DFT results

Q: What does r²SCAN+rVV10 give for GeO₂Sn (P4/nmm, tetragonal) ((001) plane strained biaxially by +0.8%) (remark: doubtful)?
A: The hole mass (harmonic mean over directions) is 0.848 m_e.

Q: What does r²SCAN give for zinc-blende indium phosphide (+1.5% [110] uniaxial strain)?
A: The density is 4.673 g/cm³, the mean distance to the nearest neighbour is 2.558 Å, the shortest distance from P to its first shell of neighbours is 2.558 Å, the longest distance from P to its first shell of neighbours is 2.568 Å and the mean transverse strain is -0.415 %.
In experiments on unstrained InP (zincblende, F-43m), the density is 4.789 g/cm³.